| formula | case | functional | remark | result |
|---|---|---|---|---|
| a-Al2O3 functionalized with OH at 7.2 groups/nm² | Cl atom (bonded to Hf; accepting an H bond from O) of intact adsorbed HfCp2Cl2, coverage 0.90 per nm² | r2SCAN ΔSCF on r2SCAN+rVV10 geometries | not checked against measurements; one small patch, and a learned potential made the glass; the surface is metastable, as it has a lower form | core-level Cl 2p3/2 binding-energy shift (relative to Cl bonded to Hf in gaseous HfCp2Cl2) -1.14 eV; initial-state part of the Cl 2p3/2 shift (relative to Cl bonded to Hf in gaseous HfCp2Cl2) -0.45 eV; final-state (screening) part of the Cl 2p3/2 shift (relative to Cl bonded to Hf in gaseous HfCp2Cl2) -0.69 eV |
| (110) surface of GaAs with one OH group bound to each outermost gallium atom and one hydrogen atom to each outermost arsenic atom | Cl atom (in Cl3Hf; bonded to Hf; Cl-Hf 2.36 Å) of the adsorbed product of the step O-H* + HfCl4 → O-HfCl3* + HCl, coverage 0.74 per nm² | PBEsol ΔSCF on r2SCAN+rVV10 geometries | not checked against measurements; the surface is metastable, as it has a lower form; the product may have lower forms | Cl 2p3/2 XPS chemical shift referenced to the Cl atom bonded to Hf in the free HfCl4 molecule -3.02 eV |